Calculated properties

WMo2 in Fmmm, (001) surface, 20.2 Å film; DFT (PBE); average nearest-neighbor distance 2.708 angstrom; film thickness t from the outermost nuclear positions 17.75 angstrom; minimum interatomic distance 2.667 angstrom